Simulation summary

Crystal; Case; Theory; Length of the new Si-O bond in the product [Å]
(111) surface of silicon with every outermost atom terminated by a single chlorine atom; etch step (*Si)3SiCl + H2O(g) → (*Si)3Si(OH) + HCl(g) (H2O replacing Cl), 1.15 nm² cell; r2SCAN+rVV10; 1.64
hydroxylated ZnO(10-10) (wurtzite) with 3.0 terminal OH, 3.0 bridging OH and 3.0 H2O per square nanometre; "reaction O-H* + Si2Cl6 → O-Si(SiCl3)Cl2* + HCl (first ligand exchange; SiCl3 = trichlorosilyl), 1.34 nm² cell"; r2SCAN+rVV10; 1.59